Si4GeSn3 [Cm] was studied in vdW-DF2, where its formation energy per atom equals 0.18 eV atom⁻¹. Ag3Ni2 [R-3m, #166] was studied in AM05 (remark: doubtful: it includes the strain energy of another functional's geometry), where its formation energy per atom equals 0.24 eV atom⁻¹.